Calculated properties

Pb₃CdTe₃S (space group Pmmm) by DFT (PBEsol) (remark: doubtful: the cell and its end members may not have kept one structure) -> mixing enthalpy with respect to Pmmm Pb₃CdS₄ and Pmmm Pb₃CdTe₄ 21.45 meV atom⁻¹
Pb₃CdTeS₃ (space group Pmmm) by r2SCAN+rVV10+SOC (remark: doubtful: the cell and its end members may not have kept one structure) -> mixing enthalpy with respect to Pmmm Pb₃CdS₄ and Pmmm Pb₃CdTe₄ 64.08 meV atom⁻¹